Relaxed structures from a DFT study of O on C's site at the Si core of the 90° Shockley partial in SiC (F-43m)

They can include metastable forms and reference structures, such as a clean host or a free molecule. Learned potentials proposed many of the starting structures, and made any amorphous part.

The defect in the dipole's cell (C287OSi288, charge +1, net moment 1 μB), relaxed in r2SCAN:
576
Lattice="15.0888 -15.1411 0.0158 16.9147 15.1411 -0.0209 0 0 12.3218" pbc="T T T"
C 15.714 -12.925 0.018
Si 17.457 -12.276 0.025
C 12.057 -10.42 0.011
C 17.397 -10.391 0.016
Si 13.838 -9.78 0.011
Si 19.145 -9.729 0.013
C 8.446 -7.889 0.014
C 19.138 -7.86 0.008
Si 15.609 -7.253 0.006
Si 20.908 -7.247 0.004
C 20.93 -5.376 0.007
Si 22.703 -4.782 0.023
Si 6.625 -4.692 0.008
Si 17.433 -4.731 0.002
C 22.756 -2.898 0.023
C 27.852 -2.916 0.009
C 6.587 -2.77 0.009
Si 2.892 -2.192 0.015
C 2.632 -0.303 0.044
C 14.256 -0.316 0.002
Si 0.818 0.325 0.009
C 16.262 2.21 -0.003
C 27.271 2.155 0.007
C 5.846 2.339 0.03
C 11.025 2.316 0.005
Si 18.07 2.843 -0.006
Si 29.046 2.826 -0.003
Si 12.791 2.882 0.001
C 18.149 4.735 0.001
C 23.548 4.679 0.028
C 12.852 4.752 0.006
Si 25.352 5.323 0.004
Si 14.62 5.372 0.002
Si 19.949 5.356 0.004
C 9.343 7.247 -0.002
C 14.635 7.251 0.006
C 19.972 7.258 0.002
Si 11.108 7.855 0.021
Si 16.402 7.887 0
Si 21.764 7.891 0.005
C 11.086 9.717 0.048
C 16.371 9.775 -0.003
C 21.75 9.803 -0.005
Si 12.833 10.356 0.007
Si 18.136 10.411 -0.006
C 18.046 12.302 -0.012
Si 14.477 12.907 -0.015
Si 10.754 0.479 0.111
Si 23.543 2.753 0.065
Si 24.527 -2.322 0.171
Si 6.132 0.501 0.202
C 25.06 -0.5 0.608
Si 8.508 0.57 1.209
C 26.595 -0.494 1.318
C 9.406 -2.707 1.409
C 11.135 -7.896 1.544
C 16.494 -7.881 1.547
C 21.779 -7.874 1.542
Si 12.933 -7.259 1.544
Si 18.262 -7.243 1.549
C 12.97 -5.357 1.539
C 18.294 -5.364 1.543
C 7.558 -5.301 1.543
Si 9.371 -4.67 1.49
Si 14.775 -4.731 1.541
Si 20.069 -4.749 1.546
C 20.151 -2.866 1.538
C 14.878 -2.839 1.539
Si 11.322 -2.154 1.506
Si 16.694 -2.204 1.535
C 22.17 -0.38 1.488
C 16.922 -0.318 1.52
Si 13.437 0.334 1.544
Si 18.753 0.312 1.495
Si 30.179 0.311 1.515
C 13.621 2.218 1.539
C 18.952 2.2 1.526
C 8.439 2.401 1.513
Si 15.409 2.848 1.538
Si 20.79 2.804 1.532
Si 4.963 2.946 1.547
Si 10.189 2.967 1.536
C 15.486 4.735 1.542
C 20.844 4.71 1.542
C 26.245 4.662 1.539
C 10.22 4.81 1.542
Si 6.697 5.415 1.518
Si 11.988 5.388 1.546
Si 17.27 5.368 1.54
C 17.292 7.259 1.541
C 22.67 7.252 1.548
Si 13.751 7.876 1.548
Si 19.074 7.891 1.54
C 13.72 9.752 1.55
C 19.05 9.789 1.536
Si 15.469 10.396 1.538
Si 20.83 10.431 1.535
C 15.38 12.282 1.526
Si 17.119 12.931 1.527
C 16.899 14.823 1.525
C 13.057 -12.938 1.55
Si 14.815 -12.295 1.557
C 14.741 -10.406 1.552
C 20.026 -10.341 1.555
Si 11.134 -9.812 1.552
Si 16.505 -9.766 1.554
Si 23.55 -7.286 1.552
Si 7.549 -7.239 1.555
C 23.546 -5.441 1.56
Si 25.296 -4.835 1.626
C 3.843 -2.81 1.555
Si 21.926 -2.27 1.553
Si 26.97 -2.329 1.556
Si 5.627 -2.142 1.569
C 11.643 -0.285 1.561
Si 3.451 0.353 1.584
C 3.256 2.239 1.556
Si 26.27 2.723 1.553
Si 22.653 5.326 1.566
C 11.992 7.248 1.558
C 25.267 -2.993 1.716
C 5.288 -0.256 1.665
C 24.383 2.106 1.657
Si 23.92 0.232 1.869
C 8.961 -0.247 2.926
Si 8.562 -2.109 2.997
C 29.286 -0.337 3.016
Si 21.337 0.269 3.017
Si 27.405 0.263 2.966
Si 7.575 2.988 3.045
C 15.715 -12.925 3.1
Si 17.457 -12.275 3.108
C 12.054 -10.428 3.089
C 17.395 -10.395 3.098
Si 13.836 -9.784 3.089
Si 19.144 -9.742 3.099
C 8.445 -7.888 3.093
C 13.827 -7.89 3.083
C 19.132 -7.876 3.092
Si 15.61 -7.255 3.085
Si 20.897 -7.265 3.086
Si 10.239 -7.238 3.076
C 15.649 -5.366 3.08
C 20.906 -5.411 3.087
C 10.26 -5.301 3.054
Si 22.673 -4.841 3.093
Si 6.654 -4.651 3.09
Si 12.084 -4.706 3.073
Si 17.434 -4.732 3.082
C 22.679 -3.017 3.089
C 27.855 -2.902 3.104
C 12.158 -2.805 3.073
C 17.535 -2.845 3.076
C 6.644 -2.678 3.089
Si 2.876 -2.199 3.093
Si 14.018 -2.195 3.077
Si 19.326 -2.222 3.075
C 2.622 -0.305 3.111
C 14.259 -0.309 3.086
C 19.541 -0.334 3.053
Si 0.818 0.325 3.085
Si 16.084 0.324 3.072
Si 10.802 0.378 3.076
C 16.271 2.211 3.073
C 21.654 2.157 3.095
C 27.246 2.16 3.066
C 10.995 2.252 3.068
C 5.827 2.356 3.094
Si 18.078 2.841 3.07
Si 29.035 2.815 3.063
Si 12.78 2.861 3.077
C 12.841 4.739 3.085
C 18.154 4.735 3.077
C 23.546 4.68 3.128
C 7.572 4.826 3.066
Si 25.353 5.322 3.085
Si 9.342 5.414 3.079
Si 14.616 5.365 3.083
Si 19.954 5.356 3.082
C 14.63 7.246 3.086
C 9.339 7.261 3.086
C 19.978 7.263 3.08
Si 11.111 7.853 3.104
Si 16.399 7.883 3.081
Si 21.772 7.9 3.084
C 11.095 9.703 3.131
C 16.366 9.771 3.078
C 21.766 9.826 3.075
Si 12.832 10.36 3.096
Si 18.13 10.406 3.075
C 18.036 12.296 3.067
Si 14.472 12.916 3.058
Si 5.93 0.52 3.216
Si 23.532 2.755 3.186
Si 24.36 -2.346 3.269
C 23.845 -0.512 3.733
C 22.303 -0.5 4.404
Si 8.14 0.537 4.356
C 13.041 -12.942 4.627
Si 14.807 -12.3 4.636
C 14.736 -10.411 4.633
C 20.03 -10.356 4.645
Si 11.152 -9.788 4.627
Si 16.502 -9.769 4.636
C 11.144 -7.879 4.614
C 16.491 -7.885 4.629
C 21.778 -7.868 4.631
Si 12.938 -7.252 4.619
Si 23.549 -7.275 4.643
Si 7.546 -7.241 4.634
Si 18.259 -7.246 4.629
C 12.975 -5.354 4.608
C 18.289 -5.37 4.625
C 23.547 -5.423 4.647
C 7.552 -5.306 4.627
Si 20.063 -4.762 4.625
Si 9.367 -4.671 4.606
Si 14.778 -4.73 4.616
C 20.137 -2.89 4.62
C 3.818 -2.828 4.627
C 14.883 -2.84 4.61
C 9.395 -2.734 4.586
Si 21.909 -2.327 4.612
Si 26.965 -2.272 4.634
Si 5.588 -2.165 4.633
Si 11.29 -2.158 4.626
Si 16.696 -2.203 4.614
C 26.739 -0.381 4.551
C 16.923 -0.317 4.609
Si 13.423 0.343 4.626
Si 18.733 0.316 4.597
Si 30.155 0.307 4.577
C 3.256 2.236 4.636
C 13.626 2.223 4.616
C 18.94 2.205 4.614
C 8.427 2.335 4.581
Si 15.417 2.849 4.614
Si 20.771 2.818 4.62
Si 26.341 2.803 4.639
Si 10.196 2.922 4.609
C 15.49 4.736 4.621
C 20.837 4.719 4.626
C 26.281 4.707 4.621
C 10.211 4.778 4.615
Si 22.646 5.337 4.648
Si 6.695 5.42 4.613
Si 11.984 5.378 4.629
Si 17.273 5.365 4.619
C 11.988 7.24 4.64
C 17.291 7.256 4.62
C 22.666 7.256 4.629
Si 13.751 7.87 4.628
Si 19.072 7.885 4.62
C 13.721 9.743 4.629
C 19.043 9.781 4.615
Si 15.468 10.396 4.617
Si 20.821 10.417 4.615
C 15.378 12.286 4.605
Si 17.117 12.931 4.607
C 16.893 14.823 4.596
Si 25.305 -4.823 4.686
C 25.282 -2.972 4.741
C 5.201 -0.285 4.705
C 11.546 -0.268 4.656
Si 3.415 0.35 4.657
C 24.558 2.14 4.742
Si 4.975 2.923 4.654
Si 24.991 0.258 4.956
C 7.801 -0.299 5.989
Si 21.508 0.261 6.047
C 10.278 -5.341 6.128
Si 12.094 -4.721 6.145
C 12.195 -2.826 6.135
Si 8.326 -2.162 6.081
Si 14.033 -2.198 6.148
C 14.282 -0.313 6.145
C 19.624 -0.335 6.1
C 29.37 -0.341 6.135
Si 16.084 0.325 6.142
Si 27.572 0.261 6.086
C 21.685 2.158 6.137
Si 7.58 2.951 6.136
C 7.576 4.798 6.144
Si 14.478 12.907 6.148
C 15.713 -12.926 6.178
Si 17.456 -12.279 6.189
C 12.058 -10.422 6.169
C 17.396 -10.394 6.178
Si 13.838 -9.781 6.172
Si 19.145 -9.735 6.178
C 8.446 -7.888 6.173
C 13.827 -7.886 6.162
C 19.138 -7.864 6.17
Si 10.246 -7.253 6.153
Si 15.609 -7.252 6.166
Si 20.907 -7.248 6.172
C 15.647 -5.362 6.16
C 20.929 -5.377 6.171
Si 22.703 -4.783 6.186
Si 6.605 -4.707 6.17
Si 17.433 -4.729 6.162
C 22.755 -2.898 6.186
C 27.852 -2.916 6.171
C 6.531 -2.812 6.167
C 17.537 -2.84 6.156
Si 2.885 -2.2 6.18
Si 19.336 -2.218 6.151
C 2.635 -0.309 6.205
Si 0.816 0.324 6.172
Si 6.045 0.369 6.224
C 16.27 2.212 6.155
C 27.271 2.154 6.168
C 5.871 2.26 6.173
C 11.071 2.354 6.153
Si 18.074 2.844 6.153
Si 23.542 2.754 6.226
Si 29.047 2.825 6.157
Si 12.826 2.905 6.159
C 18.15 4.734 6.161
C 23.548 4.68 6.189
C 12.866 4.768 6.167
Si 25.352 5.324 6.164
Si 9.344 5.396 6.157
Si 14.63 5.381 6.164
Si 19.948 5.353 6.165
C 9.341 7.247 6.163
C 14.638 7.257 6.167
C 19.968 7.252 6.163
Si 11.107 7.856 6.183
Si 16.404 7.889 6.162
Si 21.757 7.882 6.167
C 11.086 9.717 6.21
C 16.369 9.776 6.158
C 21.735 9.786 6.157
Si 12.833 10.356 6.168
Si 18.134 10.408 6.156
C 18.041 12.3 6.15
Si 24.527 -2.323 6.333
Si 10.928 0.508 6.26
C 25.059 -0.5 6.77
Si 8.834 0.505 7.284
C 26.594 -0.495 7.48
Si 9.378 -4.69 7.647
C 9.424 -2.765 7.571
C 22.168 -0.38 7.649
C 8.45 2.308 7.641
C 13.059 -12.938 7.712
Si 14.818 -12.296 7.72
C 14.741 -10.408 7.713
C 20.03 -10.362 7.706
Si 11.135 -9.816 7.708
Si 16.505 -9.768 7.716
C 11.137 -7.905 7.693
C 16.492 -7.882 7.708
C 21.778 -7.883 7.71
Si 12.933 -7.261 7.701
Si 23.548 -7.291 7.717
Si 7.548 -7.242 7.717
Si 18.261 -7.243 7.709
C 12.973 -5.358 7.691
C 18.292 -5.364 7.704
C 23.545 -5.444 7.723
C 7.557 -5.308 7.702
Si 14.775 -4.729 7.698
Si 20.067 -4.747 7.708
C 20.149 -2.865 7.7
C 3.835 -2.816 7.722
C 14.88 -2.835 7.695
Si 21.925 -2.27 7.714
Si 26.97 -2.33 7.718
Si 5.618 -2.154 7.737
Si 11.344 -2.162 7.661
Si 16.695 -2.202 7.694
C 11.757 -0.302 7.716
C 16.922 -0.315 7.683
Si 3.483 0.346 7.745
Si 13.499 0.33 7.703
Si 18.752 0.313 7.657
Si 30.186 0.311 7.681
C 3.261 2.23 7.709
C 13.641 2.22 7.699
C 18.952 2.201 7.689
Si 26.27 2.722 7.714
Si 20.79 2.804 7.694
Si 4.975 2.913 7.703
Si 10.201 2.95 7.691
Si 15.421 2.852 7.7
C 15.492 4.738 7.703
C 20.844 4.709 7.704
C 26.245 4.659 7.698
C 10.218 4.796 7.703
Si 22.653 5.324 7.728
Si 6.697 5.403 7.687
Si 11.99 5.384 7.707
Si 17.273 5.369 7.702
C 11.99 7.245 7.719
C 22.669 7.249 7.709
C 17.292 7.26 7.702
Si 13.751 7.875 7.709
Si 19.073 7.89 7.702
C 13.72 9.751 7.711
C 19.047 9.787 7.698
Si 15.47 10.396 7.7
Si 20.827 10.426 7.698
C 15.383 12.283 7.689
Si 17.123 12.93 7.692
C 16.914 14.823 7.695
Si 25.295 -4.837 7.789
C 5.323 -0.264 7.798
C 24.382 2.105 7.818
C 25.267 -2.995 7.878
Si 23.918 0.231 8.031
C 9.143 -0.313 8.932
Si 8.631 -2.145 9.145
Si 27.406 0.262 9.127
C 12.054 -10.428 9.249
C 13.825 -7.889 9.243
C 19.131 -7.88 9.248
Si 10.247 -7.261 9.227
Si 15.608 -7.254 9.246
Si 20.895 -7.266 9.247
C 10.277 -5.351 9.195
C 15.646 -5.364 9.24
C 20.905 -5.411 9.247
Si 12.09 -4.719 9.228
Si 17.432 -4.731 9.242
Si 6.663 -4.646 9.249
C 12.178 -2.815 9.229
C 17.532 -2.844 9.237
C 6.669 -2.674 9.249
Si 14.027 -2.195 9.237
Si 19.324 -2.22 9.237
C 19.538 -0.333 9.216
C 29.288 -0.338 9.177
Si 10.874 0.337 9.22
Si 16.089 0.325 9.244
Si 21.335 0.269 9.179
C 11.007 2.23 9.221
C 16.273 2.212 9.239
C 27.247 2.16 9.227
Si 18.079 2.841 9.234
Si 29.036 2.815 9.225
Si 7.573 2.926 9.2
Si 12.782 2.854 9.236
C 12.842 4.733 9.245
C 18.155 4.736 9.24
C 7.584 4.783 9.222
Si 25.352 5.318 9.246
Si 9.343 5.396 9.241
Si 14.616 5.364 9.243
Si 19.954 5.357 9.244
C 9.339 7.249 9.248
C 14.631 7.245 9.247
C 19.979 7.265 9.241
Si 16.4 7.884 9.243
Si 21.774 7.902 9.246
C 16.369 9.773 9.24
C 21.772 9.829 9.236
Si 18.135 10.41 9.237
C 18.045 12.302 9.233
Si 14.473 12.915 9.221
C 15.723 -12.926 9.261
Si 17.467 -12.283 9.27
C 17.397 -10.399 9.257
Si 13.835 -9.785 9.25
Si 19.146 -9.748 9.252
C 8.446 -7.896 9.252
Si 22.672 -4.842 9.254
C 22.677 -3.017 9.25
C 27.855 -2.903 9.265
Si 2.89 -2.194 9.263
C 2.672 -0.3 9.29
C 14.274 -0.309 9.267
Si 0.847 0.326 9.255
C 21.653 2.156 9.257
C 5.815 2.356 9.254
Si 23.53 2.754 9.347
C 23.544 4.677 9.29
Si 11.109 7.846 9.265
C 11.095 9.698 9.292
Si 12.832 10.358 9.257
Si 24.359 -2.347 9.43
Si 6.013 0.509 9.377
C 23.844 -0.513 9.893
Si 8.128 0.427 10.222
C 22.302 -0.501 10.565
Si 9.4 -4.737 10.741
C 9.478 -2.862 10.696
C 26.738 -0.382 10.711
Si 30.16 0.308 10.737
C 8.419 2.222 10.747
C 13.043 -12.941 10.788
Si 14.811 -12.3 10.796
C 14.737 -10.41 10.793
C 20.029 -10.345 10.801
Si 11.152 -9.79 10.79
Si 16.503 -9.77 10.794
C 11.144 -7.885 10.778
C 16.49 -7.885 10.788
C 21.78 -7.873 10.785
Si 12.937 -7.254 10.781
Si 23.55 -7.278 10.801
Si 7.546 -7.245 10.794
Si 18.258 -7.248 10.787
C 12.974 -5.356 10.773
C 18.288 -5.371 10.784
C 23.547 -5.425 10.807
C 7.563 -5.314 10.786
Si 20.062 -4.762 10.785
Si 25.305 -4.824 10.846
Si 14.777 -4.73 10.779
C 20.135 -2.889 10.781
C 3.848 -2.807 10.792
C 14.882 -2.841 10.777
Si 21.907 -2.327 10.772
Si 26.964 -2.273 10.795
Si 11.31 -2.188 10.781
Si 16.695 -2.204 10.778
Si 5.631 -2.118 10.809
C 11.521 -0.286 10.846
C 16.921 -0.317 10.781
Si 13.401 0.335 10.806
Si 18.731 0.316 10.763
C 3.262 2.237 10.804
C 13.613 2.216 10.784
C 18.94 2.205 10.778
Si 15.408 2.845 10.779
Si 20.77 2.819 10.782
Si 26.341 2.802 10.799
Si 4.971 2.936 10.802
Si 10.176 2.877 10.766
C 10.204 4.748 10.773
C 15.486 4.733 10.783
C 20.837 4.719 10.788
C 26.281 4.705 10.782
Si 22.646 5.336 10.81
Si 6.699 5.412 10.762
Si 11.977 5.362 10.787
Si 17.271 5.366 10.78
C 11.985 7.229 10.801
C 17.293 7.258 10.782
C 22.666 7.255 10.79
Si 13.748 7.865 10.789
Si 19.076 7.891 10.781
C 13.721 9.74 10.79
C 19.053 9.79 10.776
Si 15.468 10.396 10.778
Si 20.834 10.435 10.774
C 15.379 12.286 10.766
Si 17.12 12.932 10.768
C 16.9 14.824 10.755
C 25.282 -2.973 10.902
Si 3.488 0.352 10.856
C 24.557 2.139 10.903
C 5.302 -0.236 10.951
Si 24.99 0.258 11.116
O 8.148 -0.759 11.382
Si 8.422 -2.251 12.11
Si 21.509 0.26 12.209
Si 27.571 0.262 12.245
C 13.826 -7.885 12.326
Si 10.247 -7.258 12.322
C 15.646 -5.363 12.323
C 10.281 -5.349 12.302
Si 12.096 -4.724 12.315
C 12.194 -2.829 12.311
C 17.537 -2.843 12.319
Si 14.029 -2.203 12.317
Si 19.336 -2.219 12.312
C 19.627 -0.337 12.262
C 29.368 -0.34 12.291
Si 16.07 0.323 12.312
C 21.686 2.158 12.298
Si 7.58 2.955 12.287
C 7.582 4.804 12.29
Si 9.347 5.396 12.311
